DFT results

PBEsol on r2SCAN+rVV10 geometries run on a shorted capacitor of tetragonal (P4mm) KNbO3 (001) between Al(001) electrodes, 17 cation planes thick, ending in KO, fcc Al strained to fit the film, abrupt single-domain model (remark: the same calculation in HSE06 missed its lab check; an electrode reconstructed; sensitive to the k-mesh; carriers spilled into the film in r2SCAN+rVV10, so barriers and fields reflect a pinned band edge, not the interface) finished: n-type Schottky barrier with polarisation pointing away from the interface = -0.21 eV, electron barrier height for polarization directed toward the interface = -0.45 eV, hole injection barrier at the electrode from which the polarization points away = 1.75 eV, p-type SBH (polarization into the interface) = 1.98 eV
HSE06 band edges on the r2SCAN+rVV10 line-up run on a shorted capacitor of polar (Pca21) Hf0.5Zr0.5O2 (001) between Al(111) electrodes, 8 cation planes thick, ordered alloy, fcc Al strained to fit the film, abrupt single-domain model, polarization counted from cubic fluorite (remark: this method missed its lab check; the electrode is strained by up to 6.9%) finished: n-type Schottky barrier with polarisation pointing away from the interface = 1.90 eV, electron barrier height for polarization directed toward the interface = 1.92 eV, hole injection barrier at the electrode from which the polarization points away = 3.84 eV, p-type SBH (polarization into the interface) = 3.82 eV
RPBE on r2SCAN+rVV10 geometries run on polar Pca2_1 Hf0.5Zr0.5O2(001) slab between the (110) faces of two molybdenum electrodes shorted together, 8 cation planes thick, ordered alloy, bcc Mo strained to fit the film, abrupt single-domain model, polarization counted from cubic fluorite, with 1/6 O removed for each outermost cation at its top interface, polarized toward the top interface (remark: the same calculation in HSE06 missed its lab check) finished: n-type Schottky barrier with polarisation pointing away from the interface = 1.47 eV, electron barrier height for polarization directed toward the interface = 1.34 eV, hole injection barrier at the electrode from which the polarization points away = 2.69 eV, p-type SBH (polarization into the interface) = 2.83 eV
r2SCAN+rVV10 run on a shorted capacitor of tetragonal (P4mm) PbTiO3 (001) between RuO2-ended SrRuO3(001) electrodes, 17 cation planes thick, ending in PbO, cubic perovskite SrRuO3 strained to fit the film, abrupt single-domain model (remark: the same calculation in HSE06 missed its lab check; a band edge is near the Fermi level in r2SCAN+rVV10, so carriers may spill into the film) finished: n-type Schottky barrier with polarisation pointing away from the interface = 1.37 eV, electron barrier height for polarization directed toward the interface = 0.04 eV, hole injection barrier at the electrode from which the polarization points away = 0.62 eV, p-type SBH (polarization into the interface) = 1.94 eV